{"compound": "CuTiHf", "space_group": "I4mm", "method": "DFT-r2SCAN", "average QTAIM charge of Hf [e]": 0.30, "average QTAIM charge of Ti [e]": 0.92, "average QTAIM charge of Cu [e]": -1.22}
{"compound": "TiCdGeO₅", "space_group": "C2/c", "method": "DFT-r2SCAN", "average QTAIM charge of Cd [e]": 1.41, "average QTAIM charge of Ti [e]": 2.40, "average QTAIM charge of Ge [e]": 2.47, "average QTAIM charge of O [e]": -1.26}
{"compound": "cubic Laves phase Fe₂Np", "method": "DFT-r2SCAN", "average QTAIM charge of Np [e]": 0.73, "average QTAIM charge of Fe [e]": -0.37}
{"compound": "CuEuTeO₆", "space_group": "P-31c", "method": "DFT-r2SCAN", "average QTAIM charge of Eu [e]": 2.22, "average QTAIM charge of Cu [e]": 1.49, "average QTAIM charge of Te [e]": 3.44, "average QTAIM charge of O [e]": -1.19}
{"compound": "CuBi₂TlS₄", "space_group": "Cmcm", "method": "r2SCAN+rVV10", "average QTAIM charge of Tl [e]": 0.66, "average QTAIM charge of Bi [e]": 1.37, "average QTAIM charge of Cu [e]": 0.49, "average QTAIM charge of S [e]": -0.97}
{"compound": "VIrO₅", "space_group": "C2/c", "method": "DFT-r2SCAN", "average QTAIM charge of Ir [e]": 2.26, "average QTAIM charge of V [e]": 2.27, "average QTAIM charge of O [e]": -0.91}
{"compound": "SnBiP2", "space_group": "R-3m", "method": "DFT-r2SCAN", "average QTAIM charge of Sn [e]": 0.94, "average QTAIM charge of Bi [e]": 0.82, "average QTAIM charge of P [e]": -0.88}
{"compound": "Ru₆UP₄", "space_group": "P-6m2", "method": "DFT-r2SCAN", "average QTAIM charge of U [e]": 1.68, "average QTAIM charge of Ru [e]": -0.04, "average QTAIM charge of P [e]": -0.37}
{"compound": "C₈H₁₀O₈", "space_group": "P2₁/c", "method": "r2SCAN+rVV10", "average QTAIM charge of C [e]": 0.56, "average QTAIM charge of H [e]": 0.54, "average QTAIM charge of O [e]": -1.24}
{"compound": "PdNa₂Te₂", "space_group": "Cmc2₁", "method": "r2SCAN+rVV10", "average QTAIM charge of Na [e]": 0.84, "average QTAIM charge of Pd [e]": -0.29, "average QTAIM charge of Te [e]": -0.70}
{"compound": "AuCu II", "method": "DFT-r2SCAN", "average QTAIM charge of Cu [e]": 0.35, "average QTAIM charge of Au [e]": -0.35}
{"compound": "Ti2CBi", "space_group": "Pmmn", "method": "r2SCAN+rVV10", "average QTAIM charge of Ti [e]": 1.43, "average QTAIM charge of C [e]": -2.09, "average QTAIM charge of Bi [e]": -0.76}
{"compound": "C₁₀H₁₀CoF₆O₅", "space_group": "P-1", "method": "r2SCAN+rVV10", "average QTAIM charge of Co [e]": 1.48, "average QTAIM charge of H [e]": 0.17, "average QTAIM charge of C [e]": 0.70, "average QTAIM charge of O [e]": -1.22, "average QTAIM charge of F [e]": -0.68}
{"compound": "MnSi2O5", "space_group": "C2/c", "method": "r2SCAN+U", "average QTAIM charge of Mn [e]": 1.58, "average QTAIM charge of Si [e]": 3.34, "average QTAIM charge of O [e]": -1.65}
{"compound": "Eu5Pt2", "space_group": "C2/c", "method": "DFT-r2SCAN", "average QTAIM charge of Eu [e]": 0.89, "average QTAIM charge of Pt [e]": -2.22}
{"compound": "calcite-type NiCO₃", "method": "r2SCAN+U", "average QTAIM charge of Ni [e]": 1.42, "average QTAIM charge of C [e]": 2.39, "average QTAIM charge of O [e]": -1.27}